Computed values

chalcopyrite As₂BeSi / HSE06+D3 / volume: 18.1 Å³/atom